At the RPBE//r²SCAN+rVV10 level, the etch step (*O)SiF3 + CH3F(g) → *OCH3 + SiF4(g) (CH3F breaking the last Si-O back bond; once the site has reacted with 1 HF) on α-quartz SiO<sub>2</sub>(0001) slab at a geminal hydroxyl coverage of 9.7 OH/nm² (1.44 nm² surface cell) (remark: not checked against measurements) shows an adsorption energy E<sub>ads</sub> before reaction (negative = exothermic) of -0.04 eV and a ΔE<sub>rxn</sub> (separated reactants → separated products, best site found) of -0.39 eV.